First-principles data

## diffusion of the pair of substitutional S and a vacancy on Si sites along the (113) twin boundary in C54 TiSi2, with a the shortest axis and c the longest
RPBE results
remark: not checked against measurements
energy barrier to migration along [1-10]: 1.27 eV
in-plane hopping barrier perpendicular to [1-10]: 1.48 eV
excess migration barrier over bulk for the easiest direction: 0.39 eV
migration barrier in the easiest direction minus the bulk's, plus the segregation energy: -1.28 eV